Simulation summary

Formula, Space group, Functional, Remark, Formation energy from the elements [eV/atom], experiment
AlAsO4, "C2221, no. 20", r2SCAN, -, -2.2, AlAsO4 (P3121): formation enthalpy = -2.4721 eV/atom (298.15 K)
Mn4C, Pm-3m, HSE06, doubtful, 0.2, -
EuAg2Ga2, "I4/mmm, no. 139", BEEF-vdW, -, -0.3, -
Cd8Te3Se5, "Cm, no. 8", SOGGA, doubtful: it includes the strain energy of another functional's geometry, -0.3, -
TiNiGeSi, "Pmn21, no. 31", HSE06, doubtful: it includes the strain energy of another functional's geometry, -0.4, -
C16H22Br6F2N2Sn, "P-1, no. 2", optB86b-vdW, doubtful: it includes the strain energy of another functional's geometry, -0.3, -
Ba2EuSb2, "P-3m1, no. 164", r2SCAN, -, -1.2, -
Sc2CrAu9, P4/mmm, vdW-DF2, doubtful: it includes the strain energy of another functional's geometry, -0.2, -
SnAsSe, "Pnna, no. 52", rev-vdW-DF2, -, -0.2, -
Ta4CoCu3Al4, "Amm2, no. 38", PBEsol, -, -0.3, -
Al5Ga3N8, "C222, no. 21", PET-OMat-S (machine-learned potential), -, -0.8, -
MnNi2, "C2/m, no. 12", r2SCAN, -, -0.1, -
IrCu11, "C2/m, no. 12", BLYP, -, 0.0, -
NbTiCo10, R-3, BEEF-vdW, doubtful, 0.0, -
Cd2PtSn, "Cmc21, no. 36", TM, doubtful: it includes the strain energy of another functional's geometry, -0.3, -
Pd3Si, "Pm-3m, no. 221", rev-vdW-DF2, -, -0.4, Pd3Si (Pnma): formation enthalpy = -253 kJ/mol (298 K)